First-principles data

formula	symmetry	method	result
LaMgSn2	I-42m, no. 121	r²SCAN	R at λ = 450 nm 58 %; R at λ = 550 nm 58 %; R at λ = 633 nm 60 %; R at λ = 650 nm 60 %
Sr2MnWO6	P21/c	HSE	computed energy gap 3.08 eV
Al4Au3PdSr2	P-4m2, no. 115	r²SCAN	bulk modulus B 83 GPa
Gd11Y5O24	C2	r2SCAN shifted to the HSE06 gap	long-wavelength refractive index 1.94; high-frequency dielectric constant 3.75; refractive index at 589 nm 1.97; Δn(λ → ∞) 0.000; Δn(589 nm) 0.000; Abbe number 42